DFT results

transition-state theory on optB88-vdW//r2SCAN+rVV10 gives the reaction RuO4 → RuO4* (in which the surface's Si-N bond parts) at a full inhibitor layer of acetylacetone (enol) (bound by Hacac + NH2* → C5H7O2* + NH3; 3.4 per nm²) on amorphous Si3N4 with 4.3 NH2 and 4.3 NH per nm² (1.16 nm² cell, gas at 10 Pa) (remark: not checked against measurements; from a constrained structure, not a true saddle; its edge-sharing tetrahedra may be unusually reactive; one patch of a glass that a learned potential made; the slab has a lower form; with estimated vibrations) a log k (base 10, k in s⁻¹) for the surface reaction from the adsorbed state at 250 °C of -16.8.
transition-state theory on optB88-vdW//r2SCAN+rVV10 predicts that the reaction Hf(OtBu)4 → Hf(OtBu)3* + OtBu* (Hf(OtBu)4 = tetrakis(tert-butoxo)hafnium) at a full inhibitor layer of butylphosphonic acid (bound by BuPO3H2 → PC4H10O3* + ½ H2; 5.4 per nm²) on bare Cu(111) (1.48 nm² cell, gas at 10 Pa) (remark: not checked against measurements; a structure isn't fully relaxed; a surface atom is drawn up, over an unknown barrier; from a constrained structure, not a true saddle; its electronic state is in doubt; with estimated vibrations) has a log k (base 10, k in s⁻¹) for the surface reaction from the adsorbed state at 250 °C of -25.5.
transition-state theory on optB88-vdW//r2SCAN+rVV10 predicts that the reaction MoO2Cl2 → MoO2Cl* + Cl* at a full inhibitor layer of N,N-dimethylaniline (bound by PhNMe2 → C8H10N* + ½ H2; 2.0 per nm²), less one molecule per cell, on clean Mo(110) surface (1.54 nm² supercell, gas pressure 10 Pa) (remark: not checked against measurements; a lower path may exist; from a constrained structure, not a true saddle; its electronic state is in doubt; the top may be a constrained point on the way into the layer; with estimated vibrations) has a log k (base 10, k in s⁻¹) for the surface reaction from the adsorbed state at 400 °C of -11.8.
transition-state theory on rev-vdW-DF2//r2SCAN+rVV10 predicts that the reaction Hf(NEtMe)4 → Hf(NEtMe)3* + NEtMe* (Hf(NEtMe)4 = tetrakis(ethylmethylamido)hafnium) at a full inhibitor layer of bis(dimethylamino)dimethylsilane (bound by SiMe2(NMe2)2 → SiC6H17N2* + ½ H2; 1.9 per nm²), less one molecule per cell, on clean Ru(0001) surface (1.57 nm² supercell, gas pressure 10 Pa) (remark: not checked against measurements; an unconfirmed saddle; with estimated vibrations) has a log k (base 10, k in s⁻¹) for the surface reaction from the adsorbed state at 250 °C of -3.1.
transition-state theory on rev-vdW-DF2//r2SCAN+rVV10 predicts that the reaction HfCp(OMe)3 → Hf(C5H5)(OMe)2* + OMe* (HfCp(OMe)3 = (cyclopentadienyl)trimethoxohafnium) at a full inhibitor layer of acetylacetone (enol) (bound by Hacac → C5H7O2* + ½ H2; 2.7 per nm²) on clean W(110) surface (1.48 nm² supercell, gas pressure 10 Pa) (remark: not checked against measurements; with estimated vibrations) has a log k (base 10, k in s⁻¹) for the surface reaction from the adsorbed state at 250 °C of -15.9.
transition-state theory on optB88-vdW//r2SCAN+rVV10 gives the reaction O-H* + benzaldehyde → O-(benzaldehyde·H)* on amorphous HfO2 with 6.7 OH per nm² (1.19 nm² cell, gas at 10 Pa) (remark: r2SCAN+rVV10 missed its lab check on sticking probabilities; one patch of a glass that a learned potential made; with estimated vibrations) a log k (base 10, k in s⁻¹) for the surface reaction from the adsorbed state at 250 °C of 0.7.
transition-state theory on HSE06-D3(BJ)//r2SCAN+rVV10 gives the reaction MoF6 → MoF5* + F* on model native oxide of W: a-WO3, 4.1 OH nm⁻² (1.46 nm² supercell, gas pressure 10 Pa) (remark: r2SCAN+rVV10 missed its lab check on sticking probabilities; from a constrained structure, not a true saddle; one patch of a glass that a learned potential made; with estimated vibrations) a log k (base 10, k in s⁻¹) for the surface reaction from the adsorbed state at 250 °C of 13.0, a log10(k_−1/s⁻¹) for the reverse step at 250 °C of 10.9 and a log10 of the site-normalised forward rate (s⁻¹) at 250 °C, reverse step neglected of 4.1.
transition-state theory on HSE06-D3(BJ)//r2SCAN+rVV10 gives the reaction MoCl5 → MoCl4* + Cl* at a full inhibitor layer of 1,3-diisopropylimidazol-2-ylidene (bound by IiPr → IiPr*; 0.9 per nm²) on a-Al2O3 (7.2 OH/nm²) (1.11 nm² supercell, gas pressure 10 Pa) (remark: not checked against measurements; from a constrained structure, not a true saddle; one patch of a glass that a learned potential made; the slab has a lower form; with estimated vibrations) a log k (base 10, k in s⁻¹) for the surface reaction from the adsorbed state at 400 °C of 5.6.